Relaxed structures from a DFT study of the reaction N2H4 → NHNH2* + H* (dissociative adsorption) on bare Au(111)

They can include metastable forms and reference structures, such as a clean host or a free molecule. Learned potentials proposed many of the starting structures, and made any amorphous part.

A slab (Au64H4N2), relaxed in r2SCAN+rVV10 with the first 32 atoms held:
70
Lattice="11.5975 0 0 -5.7987 10.0437 0 0 0 25" pbc="T T F"
Au 0 1.674 6
Au 2.899 1.674 6
Au 5.799 1.674 6
Au 8.698 1.674 6
Au -1.45 4.185 6
Au 1.45 4.185 6
Au 4.349 4.185 6
Au 7.248 4.185 6
Au -2.899 6.696 6
Au 0 6.696 6
Au 2.899 6.696 6
Au 5.799 6.696 6
Au -4.349 9.207 6
Au -1.45 9.207 6
Au 1.45 9.207 6
Au 4.349 9.207 6
Au 1.45 0.837 8.367
Au 4.349 0.837 8.367
Au 7.248 0.837 8.367
Au 10.148 0.837 8.367
Au 0 3.348 8.367
Au 2.899 3.348 8.367
Au 5.799 3.348 8.367
Au 8.698 3.348 8.367
Au -1.45 5.859 8.367
Au 1.45 5.859 8.367
Au 4.349 5.859 8.367
Au 7.248 5.859 8.367
Au -2.899 8.37 8.367
Au 0 8.37 8.367
Au 2.899 8.37 8.367
Au 5.799 8.37 8.367
Au 2.89 0.003 10.72
Au 5.791 0.003 10.719
Au -1.457 2.526 10.747
Au 1.443 2.514 10.712
Au 4.341 2.514 10.72
Au 7.239 2.514 10.711
Au -2.9 5.022 10.741
Au -0.016 5.02 10.741
Au 2.895 5.028 10.71
Au 5.788 5.029 10.71
Au -1.458 7.537 10.713
Au 1.447 7.535 10.708
Au 4.342 7.535 10.723
Au 7.235 7.537 10.709
Au 2.895 10.042 10.707
Au 5.789 10.042 10.707
Au 0.016 1.644 13.093
Au 8.662 1.646 13.089
Au 2.896 1.674 13.121
Au 5.78 1.675 13.118
Au -1.466 4.209 13.119
Au 1.474 4.18 13.099
Au 4.337 4.191 13.123
Au 7.198 4.184 13.097
Au -2.93 6.741 13.098
Au 0.005 6.738 13.093
Au 2.891 6.699 13.117
Au 5.783 6.701 13.121
Au -4.363 9.209 13.124
Au -1.462 9.221 13.118
Au 1.442 9.208 13.116
Au 4.339 9.207 13.117
N -1.459 4.181 15.419
H -0.605 2.428 15.745
H 9.389 2.381 15.745
H -2.286 4.675 15.743
H -0.661 4.722 15.74
N -1.421 2.913 16.12

A slab (Au64H4N2), relaxed in r2SCAN+rVV10 with the first 32 atoms held:
70
Lattice="11.5975 0 0 -5.7987 10.0437 0 0 0 25" pbc="T T F"
Au 0 1.674 6
Au 2.899 1.674 6
Au 5.799 1.674 6
Au 8.698 1.674 6
Au -1.45 4.185 6
Au 1.45 4.185 6
Au 4.349 4.185 6
Au 7.248 4.185 6
Au -2.899 6.696 6
Au 0 6.696 6
Au 2.899 6.696 6
Au 5.799 6.696 6
Au -4.349 9.207 6
Au -1.45 9.207 6
Au 1.45 9.207 6
Au 4.349 9.207 6
Au 1.45 0.837 8.367
Au 4.349 0.837 8.367
Au 7.248 0.837 8.367
Au 10.148 0.837 8.367
Au 0 3.348 8.367
Au 2.899 3.348 8.367
Au 5.799 3.348 8.367
Au 8.698 3.348 8.367
Au -1.45 5.859 8.367
Au 1.45 5.859 8.367
Au 4.349 5.859 8.367
Au 7.248 5.859 8.367
Au -2.899 8.37 8.367
Au 0 8.37 8.367
Au 2.899 8.37 8.367
Au 5.799 8.37 8.367
Au 2.889 0.002 10.721
Au 5.789 0.001 10.719
Au -1.457 2.523 10.745
Au 1.443 2.512 10.712
Au 4.339 2.514 10.719
Au 7.236 2.513 10.714
Au -0.014 5.02 10.738
Au 2.896 5.029 10.709
Au 5.787 5.029 10.711
Au 8.696 5.021 10.742
Au -1.46 7.536 10.713
Au 1.447 7.536 10.708
Au 4.342 7.536 10.724
Au 7.234 7.536 10.71
Au 2.894 10.042 10.71
Au 5.789 10.041 10.708
Au 0.015 1.645 13.095
Au 8.661 1.646 13.091
Au 2.895 1.671 13.122
Au 5.776 1.672 13.114
Au -1.485 4.188 13.11
Au 1.472 4.179 13.09
Au 4.335 4.19 13.122
Au 7.194 4.184 13.096
Au -2.93 6.736 13.097
Au 0.002 6.731 13.088
Au 2.89 6.699 13.117
Au 5.781 6.701 13.123
Au -4.363 9.208 13.126
Au -1.463 9.216 13.12
Au 1.439 9.208 13.116
Au 4.338 9.206 13.12
N -1.344 4.252 15.44
H -1.131 2.279 15.466
H -0.441 4.686 15.619
H -2.077 4.878 15.754
N -1.511 2.987 16.091
H -0.967 2.968 16.948

A slab (Au64H4N2), relaxed in r2SCAN+rVV10 with the first 32 atoms held:
70
Lattice="11.5975 0 0 -5.7987 10.0437 0 0 0 25" pbc="T T F"
Au 0 1.674 6
Au 2.899 1.674 6
Au 5.799 1.674 6
Au 8.698 1.674 6
Au -1.45 4.185 6
Au 1.45 4.185 6
Au 4.349 4.185 6
Au 7.248 4.185 6
Au -2.899 6.696 6
Au 0 6.696 6
Au 2.899 6.696 6
Au 5.799 6.696 6
Au -4.349 9.207 6
Au -1.45 9.207 6
Au 1.45 9.207 6
Au 4.349 9.207 6
Au 1.45 0.837 8.367
Au 4.349 0.837 8.367
Au 7.248 0.837 8.367
Au 10.148 0.837 8.367
Au 0 3.348 8.367
Au 2.899 3.348 8.367
Au 5.799 3.348 8.367
Au 8.698 3.348 8.367
Au -1.45 5.859 8.367
Au 1.45 5.859 8.367
Au 4.349 5.859 8.367
Au 7.248 5.859 8.367
Au -2.899 8.37 8.367
Au 0 8.37 8.367
Au 2.899 8.37 8.367
Au 5.799 8.37 8.367
Au -0.008 0.018 10.745
Au 2.891 0.004 10.712
Au 5.789 0.005 10.719
Au 8.686 0.005 10.71
Au 1.434 2.512 10.739
Au 4.344 2.518 10.708
Au 7.236 2.52 10.709
Au 10.145 2.513 10.741
Au -0.009 5.028 10.712
Au 2.895 5.026 10.707
Au 5.791 5.027 10.723
Au 8.684 5.028 10.708
Au -1.46 7.538 10.719
Au 1.44 7.538 10.718
Au 4.344 7.532 10.704
Au 7.239 7.534 10.708
Au -0.01 1.698 13.116
Au 2.927 1.673 13.095
Au 5.787 1.682 13.123
Au 8.648 1.675 13.096
Au -1.481 4.231 13.095
Au 1.454 4.23 13.093
Au 4.342 4.191 13.115
Au 7.233 4.192 13.12
Au -2.915 6.702 13.123
Au -0.015 6.712 13.116
Au 2.888 6.698 13.114
Au 5.788 6.698 13.117
Au -4.339 9.184 13.097
Au -1.455 9.208 13.121
Au 1.429 9.21 13.119
Au 4.31 9.177 13.08
N -0.015 1.672 15.416
H 0.945 1.771 15.733
H -0.508 2.5 15.74
H 5.702 9.767 15.744
H 10.068 0.447 15.762
N 11.019 0.539 16.123

A slab (Au64H4N2), relaxed in r2SCAN+rVV10 with the first 32 atoms held:
70
Lattice="11.5975 0 0 -5.7987 10.0437 0 0 0 25" pbc="T T F"
Au 0 1.674 6
Au 2.899 1.674 6
Au 5.799 1.674 6
Au 8.698 1.674 6
Au -1.45 4.185 6
Au 1.45 4.185 6
Au 4.349 4.185 6
Au 7.248 4.185 6
Au -2.899 6.696 6
Au 0 6.696 6
Au 2.899 6.696 6
Au 5.799 6.696 6
Au -4.349 9.207 6
Au -1.45 9.207 6
Au 1.45 9.207 6
Au 4.349 9.207 6
Au 1.45 0.837 8.367
Au 4.349 0.837 8.367
Au 7.248 0.837 8.367
Au 10.148 0.837 8.367
Au 0 3.348 8.367
Au 2.899 3.348 8.367
Au 5.799 3.348 8.367
Au 8.698 3.348 8.367
Au -1.45 5.859 8.367
Au 1.45 5.859 8.367
Au 4.349 5.859 8.367
Au 7.248 5.859 8.367
Au -2.899 8.37 8.367
Au 0 8.37 8.367
Au 2.899 8.37 8.367
Au 5.799 8.37 8.367
Au 8.697 0 10.698
Au -1.452 2.538 10.741
Au 1.443 2.516 10.705
Au 4.345 2.512 10.713
Au 7.247 2.514 10.707
Au -2.89 5.034 10.749
Au 2.895 5.023 10.707
Au 5.797 5.022 10.709
Au -4.343 7.531 10.723
Au -1.454 7.529 10.708
Au 1.431 7.524 10.722
Au 4.343 7.535 10.712
Au -2.895 10.034 10.729
Au -0.012 10.032 10.731
Au 5.794 10.041 10.699
Au -0.03 5.026 10.769
Au 0.021 1.648 13.082
Au 8.675 1.643 13.087
Au 2.902 1.68 13.108
Au 5.79 1.678 13.11
Au 1.474 4.175 13.094
Au 4.35 4.185 13.115
Au 7.214 4.184 13.103
Au 2.904 6.689 13.104
Au 5.775 6.695 13.106
Au -4.383 9.219 13.118
Au 1.475 9.219 13.113
Au 4.346 9.201 13.11
Au -1.479 4.174 13.206
Au -2.97 6.716 13.165
Au 0.056 6.709 13.172
Au -1.46 9.262 13.184
H -1.458 7.534 13.946
N -1.609 4.152 15.395
H 9.021 4.441 15.547
H -0.561 2.527 15.783
H 9.361 2.284 15.927
N -1.465 2.949 15.966

A slab (Au64H4N2), relaxed in r2SCAN+rVV10 with the first 32 atoms held:
70
Lattice="11.5975 0 0 -5.7987 10.0437 0 0 0 25" pbc="T T F"
Au 0 1.674 6
Au 2.899 1.674 6
Au 5.799 1.674 6
Au 8.698 1.674 6
Au -1.45 4.185 6
Au 1.45 4.185 6
Au 4.349 4.185 6
Au 7.248 4.185 6
Au -2.899 6.696 6
Au 0 6.696 6
Au 2.899 6.696 6
Au 5.799 6.696 6
Au -4.349 9.207 6
Au -1.45 9.207 6
Au 1.45 9.207 6
Au 4.349 9.207 6
Au 1.45 0.837 8.367
Au 4.349 0.837 8.367
Au 7.248 0.837 8.367
Au 10.148 0.837 8.367
Au 0 3.348 8.367
Au 2.899 3.348 8.367
Au 5.799 3.348 8.367
Au 8.698 3.348 8.367
Au -1.45 5.859 8.367
Au 1.45 5.859 8.367
Au 4.349 5.859 8.367
Au 7.248 5.859 8.367
Au -2.899 8.37 8.367
Au 0 8.37 8.367
Au 2.899 8.37 8.367
Au 5.799 8.37 8.367
Au 2.888 0.002 10.715
Au -1.457 2.53 10.726
Au 1.436 2.516 10.709
Au 4.34 2.518 10.716
Au 7.245 2.515 10.71
Au 2.897 5.032 10.697
Au 5.798 5.028 10.708
Au -4.33 7.521 10.737
Au -1.456 7.538 10.71
Au 1.419 7.517 10.737
Au 4.345 7.535 10.71
Au -0.003 10.042 10.715
Au 2.9 10.04 10.702
Au 5.786 10.041 10.701
Au -2.881 5.025 10.771
Au -0.032 5.025 10.772
Au 0.011 1.642 13.096
Au 8.656 1.627 13.096
Au 2.888 1.7 13.126
Au 5.777 1.693 13.113
Au 1.493 4.19 13.074
Au 4.348 4.206 13.12
Au 7.194 4.187 13.097
Au 2.895 6.705 13.103
Au 5.788 6.709 13.104
Au -4.382 9.239 13.117
Au 1.455 9.232 13.11
Au 4.338 9.196 13.118
Au -1.466 9.283 13.085
Au -1.507 4.072 13.195
Au -2.957 6.765 13.192
Au 0.041 6.75 13.189
H -1.446 6.731 14.138
N -1.339 3.895 15.383
H -1.479 2.896 15.541
H 0.139 5.165 15.688
H 0.625 3.538 15.825
N -0.14 4.21 15.882

A slab (Au64H4N2), relaxed in r2SCAN+rVV10 with the first 32 atoms held:
70
Lattice="11.5975 0 0 -5.7987 10.0437 0 0 0 25" pbc="T T F"
Au 0 1.674 6
Au 2.899 1.674 6
Au 5.799 1.674 6
Au 8.698 1.674 6
Au -1.45 4.185 6
Au 1.45 4.185 6
Au 4.349 4.185 6
Au 7.248 4.185 6
Au -2.899 6.696 6
Au 0 6.696 6
Au 2.899 6.696 6
Au 5.799 6.696 6
Au -4.349 9.207 6
Au -1.45 9.207 6
Au 1.45 9.207 6
Au 4.349 9.207 6
Au 1.45 0.837 8.367
Au 4.349 0.837 8.367
Au 7.248 0.837 8.367
Au 10.148 0.837 8.367
Au 0 3.348 8.367
Au 2.899 3.348 8.367
Au 5.799 3.348 8.367
Au 8.698 3.348 8.367
Au -1.45 5.859 8.367
Au 1.45 5.859 8.367
Au 4.349 5.859 8.367
Au 7.248 5.859 8.367
Au -2.899 8.37 8.367
Au 0 8.37 8.367
Au 2.899 8.37 8.367
Au 5.799 8.37 8.367
Au 2.889 -0.001 10.706
Au 5.796 0.003 10.715
Au 8.693 0.016 10.721
Au 11.587 0.001 10.709
Au 1.43 2.526 10.749
Au 4.354 2.523 10.699
Au 7.246 2.521 10.706
Au 2.876 5.011 10.741
Au 5.824 5.02 10.716
Au -1.467 7.545 10.694
Au 1.462 7.533 10.691
Au 4.351 7.517 10.698
Au 7.231 7.528 10.701
Au -1.451 2.532 10.766
Au -2.882 5.018 10.763
Au -0.017 5.012 10.771
Au -0.009 1.449 13.032
Au -0.01 6.821 13.031
Au 8.648 1.588 13.127
Au 2.931 1.661 13.06
Au 5.774 1.674 13.106
Au 4.407 4.203 13.102
Au 1.636 4.275 13.138
Au 5.787 6.701 13.137
Au -2.937 6.802 13.116
Au 2.907 6.755 13.118
Au 4.302 9.132 13.112
Au -4.325 9.157 13.128
Au 1.425 9.218 13.124
Au -1.457 9.252 13.139
Au 7.166 4.222 13.205
Au -1.567 4.399 13.204
H 8.598 3.245 13.896
N 0.068 3.922 14.631
N -0.004 2.544 15.037
H 0.092 4.528 15.449
H 0.807 2.284 15.594
H -0.856 2.363 15.566
